When Co3NiGe4 in R3 (-1.6% biaxial strain in the (0001) plane) is calculated with BLYP, the E_strained − E_unstrained is 3.744 meV/atom and the mean in-plane stress (negative in compression) is -2.686 GPa. We ran CHGNet 0.3.0 (machine-learned potential) on PtNiSi2 in Pmn21 (-1.5% uniaxial strain along [010]) and found that its E_strained − E_unstrained is 0.449 meV/atom and its uniaxial normal stress (compression negative) is -1.040 GPa. We ran r2SCAN on Si₂GeSn in P3m1 (+1.5% equibiaxial strain in (0001)) and found that its E_strained − E_unstrained is 5.511 meV/atom and its mean in-plane stress (negative in compression) is 2.464 GPa. We ran GFN1-xTB (tight binding) on SnGe3 in P3m1 (-0.5% uniaxial strain along [0001]) and found that its E_strained − E_unstrained is 0.154 meV/atom and its uniaxial normal stress (compression negative) is -0.401 GPa. When Mg₇ZnO₈ in Cmmm (ε_[100] = -2.25%, uniaxial) is calculated with PET-OMAD-S+D3(BJ) (machine-learned potential), the E_strained − E_unstrained is 4.884 meV/atom and the uniaxial normal stress (compression negative) is -7.747 GPa. We ran PET-OMAD-S (machine-learned potential) on half-Heusler YNiBi in F-43m (-3% biaxial strain in the (001) plane) and found that its E_strained − E_unstrained is 26.67 meV/atom and its mean in-plane stress (negative in compression) is -6.948 GPa. We ran PBEsol on In₃PAsSb in Cm (-1.2% equibiaxial strain in (100)) and found that its E_strained − E_unstrained is 3.189 meV/atom and its mean in-plane stress (negative in compression) is -1.278 GPa. We ran rigid-ion Morse (force field) on Al2O3 in Pna21 (-2% biaxial strain in the (001) plane) and found that its E_strained − E_unstrained is 10.39 meV/atom and its mean in-plane stress (negative in compression) is -9.842 GPa. When Ca₃SnI₈ in P3m1 (+0.5% equibiaxial strain in (0001)) is calculated with rev-vdW-DF2, the E_strained − E_unstrained is 0.171 meV/atom and the mean in-plane stress (negative in compression) is 0.163 GPa. When Ba₂SnTiO₆ in Fm3̄m (+2% (001) biaxial strain, out-of-plane dimension fixed) is calculated with PET-OMAD-S (machine-learned potential), the E_strained − E_unstrained is 11.69 meV/atom and the mean in-plane stress (negative in compression) is 6.689 GPa. When GeSi₂ in C2/m (ε_[100] = +2.4%, uniaxial) is calculated with MACE-MPA-0 (machine-learned potential), the E_strained − E_unstrained is 4.992 meV/atom and the uniaxial normal stress (compression negative) is 3.091 GPa. When CdZnO₂ in R3m (+1% equibiaxial strain in (112̄0)) is calculated with PBE+D4, the E_strained − E_unstrained is 1.413 meV/atom and the mean in-plane stress (negative in compression) is 1.598 GPa. When lithium metagermanate (Li₂GeO₃) in Cmc2₁ (-2.4% (001) biaxial strain, out-of-plane dimension fixed) is calculated with PET-MAD-S 1.6 (machine-learned potential), the E_strained − E_unstrained is 7.432 meV/atom and the mean in-plane stress (negative in compression) is -4.994 GPa. We ran PBEsol on BaSrNBr in R3m (ε_[0001] = +1.2%, uniaxial) and found that its E_strained − E_unstrained is 0.817 meV/atom and its uniaxial normal stress (compression negative) is 0.851 GPa. When a two-dimensional crystal of titanium(II) bromide (TiBr₂) (εxx = +2.4%, other strain components zero, x ∥ shortest lattice vector) is calculated with r2SCAN+rVV10, the E_strained − E_unstrained is 4.362 meV/atom and the uniaxial stress (tension positive) is 1.631 N/m. We ran PET-OMAD-S (machine-learned potential) on Y₂AlSi₂ in Immm (ε_[010] = +4.5%, uniaxial) and found that its E_strained − E_unstrained is 13.79 meV/atom and its uniaxial normal stress (compression negative) is 4.767 GPa. When SnGeSe₂ in R3̄m (ε_[112̄0] = +1.2%, uniaxial) is calculated with PBEsol, the E_strained − E_unstrained is 0.794 meV/atom and the uniaxial normal stress (compression negative) is 0.887 GPa. When a two-dimensional crystal of WVS₄ (ε_biax = +1.5% in plane) is calculated with PET-OMat-S (machine-learned potential), the E_strained − E_unstrained is 6.327 meV/atom and the average in-plane stress (tensile positive) is 2.223 N/m. We ran PET-MAD-S 1.6 (machine-learned potential) on orthorhombic zinc silicon nitride in Pna2₁ (+2% (010) biaxial strain, out-of-plane dimension fixed) and found that its E_strained − E_unstrained is 12.12 meV/atom and its mean in-plane stress (negative in compression) is 9.067 GPa. We ran rigid-ion Morse (force field) on MgZnO₂ in P3m1 (+1.2% equibiaxial strain in (0001)) and found that its E_strained − E_unstrained is 1.487 meV/atom and its mean in-plane stress (negative in compression) is 1.556 GPa. When cubic double perovskite Cs₂NaBiI₆ (+1.5% (111) biaxial strain, out-of-plane dimension fixed) is calculated with PBE, the E_strained − E_unstrained is 1.506 meV/atom and the mean in-plane stress (negative in compression) is 0.339 GPa. When ScCd4 in I4/m (-3% uniaxial strain along [001]) is calculated with MACE-MPA-0 (machine-learned potential), the E_strained − E_unstrained is 2.218 meV/atom and the uniaxial normal stress (compression negative) is -0.975 GPa. When 19H-carborundum (+3% (0001) biaxial strain, out-of-plane dimension fixed) is calculated with PBE, the E_strained − E_unstrained is 31.81 meV/atom and the mean in-plane stress (negative in compression) is 15.42 GPa. We ran GFN1-xTB (tight binding) on SnGe₄ in I4̄m2 ([100]–[001] shear strain: +2.25%) and found that its E_strained − E_unstrained is 1.381 meV/atom and its shear stress τ is 0.727 GPa.